Simulation summary

crystal  space group  system  functional  remark  result
fluorite-type AuIn2  -  -  PBE  -  N(E) within ~0.2 eV of EF 0.347 states/eV per atom; mean Fermi velocity ⟨vF⟩ 11.36 10⁵ m/s
Ta3Mo2CrN6  P3m1, trigonal  +1% biaxial strain in the (0001) plane  MACE-MPA-0 (machine-learned potential)  -  strain energy 3.915 meV atom⁻¹; average of the two in-plane principal stresses (tension taken as positive) 5.980 GPa
CaSnF4  P4/nmm  -  HSE06@PBE  -  theoretical direct band gap 4.473 eV
InGaS2  R3m  -  LDA  -  mean atomic volume 22.7 Å3/atom
Sc3GaN4  P4/mmm, tetragonal  on the lattice of Sc3InN4  r²SCAN  -  single-crystal elastic constant C33 248.2 GPa; single-crystal elastic constant C44 159.4 GPa; νH 0.184; vL (polycrystal) 8.472 km/s; transverse acoustic velocity vT in polycrystalline form 5.270 km/s; Debye characteristic temperature from elastic data 759.7 K
Li2ClI  R-3m  -3.6% biaxial strain in the (10-10) plane, other dimensions held  LDA  -  static dielectric constant 11.5
ZnZr2NiIn  Cmmm, orthorhombic  at 5 GPa  r²SCAN  -  theoretical bandgap 0.00 eV
Ti6C5  C2/m  -  r²SCAN  -  N(E) within ~0.4 eV of EF 0.281 states/eV per atom
GeSiO4  Cmmm, orthorhombic  +2.4% uniaxial strain along [001], other dimensions held  PBEsol  -  static dielectric constant 12.9
ZnGeTi2O6  R3  -2% biaxial strain in the (0001) plane  PBE  -  directional harmonic mean hole mass ⟨1/mh*⟩⁻¹ 3.905 mₑ; strain energy 7.195 meV atom⁻¹; average of the two in-plane principal stresses (tension taken as positive) -4.968 GPa
strontium subnitride  R-3m, rhombohedral  +1% uniaxial strain along [0001], other dimensions held  PBEsol  -  mean nearest-neighbor separation 2.584 angstrom; minimum distance from N to its nearest neighbors 2.584 angstrom; d_max from N to its first coordination shell 2.584 angstrom
FeCoPdNi  Pmmm, orthorhombic  -  r²SCAN  doubtful  mean Fermi velocity ⟨vF⟩ 5.183 10⁵ m/s
CrCS  Pmn21, orthorhombic  +1.6% biaxial strain in the (001) plane, other dimensions held  SCAN  -  N(E) within ~0.2 eV of EF 0.678 states/eV per atom; strain energy 4.096 meV atom⁻¹; average of the two in-plane principal stresses (tension taken as positive) 3.542 GPa
AgCd2FeTe4  Cm, monoclinic  +3% biaxial strain in the (001) plane, other dimensions held  PBE  doubtful  strain energy 13.49 meV atom⁻¹
AuScCl4  C2/m  -  PBE+D3(BJ)  -  theoretical direct band gap 1.179 eV
NbMo2CN2  P3m1, trigonal  -  PBE  -  unit-cell edge length a 2.923 angstrom; lattice constant c 8.550 angstrom; volumetric mass density 8.527 g/cc; mean nearest-neighbor separation 2.185 angstrom; minimum distance from Mo to its nearest neighbors 2.164 angstrom; d_max from Mo to its first coordination shell 2.209 angstrom